Computed values

formula  system  functional  remark  result
polar orthorhombic (Pca21) Hf0.5Zr0.5O2 with Zn on 9.38% of the cation sites and compensating vacancies on 4.69% of the O sites  stress-free, one quasi-random Zr15Hf14Zn3O61 cell, single domain, axis 1 the long one and 3 along the polarization as counted from fluorite  HSE  not checked against measurements; linear only in small strains  d33 piezoelectric coefficient -1.2 pm/V; d31 piezoelectric coefficient 0.2 pm/V; d32 piezoelectric coefficient -2.6 pm/V; d15 piezoelectric coefficient 2.3 pm/V; d24 piezoelectric coefficient 10.0 pm/V; d33,f piezo coefficient of a clamped thin film (c-axis direction) -1.94 pm/V
amorphous InGaZnO4  Ga atom (bonded to 4 O; 3.61 Å from the defect) at an O vacancy holding one H (charge -1; as H on metal; the missing O was bonded to 3 In and 1 Ga; nearest metals In at 1.6 Å, In at 1.8 Å, In at 2.2 Å, Zn at 3.5 Å and Ga at 3.6 Å)  LAK on r2SCAN geometries  such values missed their lab check; a learned potential made the glass; metals trap two of the electrons, and in HSE06 such forms are almost never as stable as charge +1  ⁷¹Ga QCC (C_Q) -12.1 MHz
elementary step SiI* + H* → HI* + Si* on TaSi2(10-12) with Si termination  -  harmonic transition-state theory on r2SCAN+rVV10//rev-vdW-DF2  the same calculation in rev-vdW-DF2 missed its lab check on barriers; the saddle is mainly another motion than the bond's breaking  log10 of the forward rate constant in s⁻¹ at 200 °C, per site at unit coverages -7.8; log10 of the forward rate constant in s⁻¹ at 300 °C, per site at unit coverages -3.9; log10 of the forward rate constant in s⁻¹ at 400 °C, per site at unit coverages -1.1; 300 °C reverse rate constant per site at unit coverages, log10(k/s⁻¹) 8.8
gaseous NCl⁻  doublet, anion of: nitrogen monochloride  ωB97X-D3(BJ)  the ion is at best metastable  zero-point vibrational energy 0.037 eV; harmonic frequency ωe 598 cm^-1
gas-phase electron-impact dissociative ionization SiFClBr2 + e⁻ → F⁺ + SiClBr2 + 2e⁻  -  B2GP-PLYP-D3(BJ)//ωB97X-D3(BJ)  not checked against measurements  thermochemical threshold Eth(0 K) 23.75 eV
gas-phase ligand exchange Pt(MeCp)(CH3)3 + SiH2Cl2 → Pt(MeCp)(CH3)2Cl + SiH2ClCH3  -  transition-state theory with Eckart tunneling on PBE0-D3(BJ)//ωB97X-D3(BJ)  not checked against measurements; part of the path wasn't followed, so the barrier may be higher  decadic logarithm of the reaction rate constant in cm³ per molecule per second at 100 °C in the high-pressure limit -38.2; decadic logarithm of the reaction rate constant in cm³ per molecule per second at 200 °C in the high-pressure limit -33.5; decadic logarithm of the reaction rate constant in cm³ per molecule per second at 300 °C in the high-pressure limit -30.4; decadic logarithm of the reaction rate constant in cm³ per molecule per second at 400 °C in the high-pressure limit -28.1
Ru(EtCp)(dmpd) adsorbed on Ru(0001) precovered with 7.5 NH per nm²  1.59 nm² cell, dmpd: 2,4-dimethylpentadienyl  rev-vdW-DF2  this method missed its lab check on clean surfaces  adsorption energy E_ads (negative = bound) -0.84 eV
gas-phase reaction CdI → Cd + I  -  a collision-limit estimate on CCSD(T)//PBE0-D3(BJ)  not checked against measurements  common logarithm of an upper bound on the high-pressure-limit rate constant in s⁻¹ at 200 °C 4.4; common logarithm of an upper bound on the high-pressure-limit rate constant in s⁻¹ at 300 °C 6.0; common logarithm of an upper bound on the high-pressure-limit rate constant in s⁻¹ at 400 °C 7.2